Simulation summary

| Compound | Functional | Remark | Result |
|---|---|---|---|
| non-crystalline Se0.57Sb0.38Ge0.05 | r2SCAN+rVV10 | a learned potential made the glass | density ρ 5.120 g/cm^3; Young's modulus 19.5 GPa; average CN 2.56; average bond distance 2.622 angstrom; per-atom formation energy -0.170 eV per atom |
| non-crystalline Al0.4Hf0.3Si0.3O1.8 | r2SCAN+rVV10 | a learned potential made the glass | density ρ 4.900 g/cm^3; Young's modulus 114 GPa; average number of nearest neighbors per cation 4.81; average bond distance 1.872 angstrom; per-atom formation energy -3.27 eV per atom |
| non-crystalline Se0.83Ga0.17 | r2SCAN with HSE06's shift | a learned potential made the glass | real part of the refractive index at 1550 nm 2.643 |
| non-crystalline Zr0.63Al0.27Hf0.1O1.86 | r²SCAN | a learned potential made the glass | εs 21.0 |
| non-crystalline Sb0.49Te0.32In0.19 | r2SCAN with HSE06's shift | a learned potential made the glass | real part of the refractive index at 1550 nm 5.735 |